First-principles data

GaWSi [C2, No. 5] by r²SCAN → enthalpy of formation -0.14 eV per atom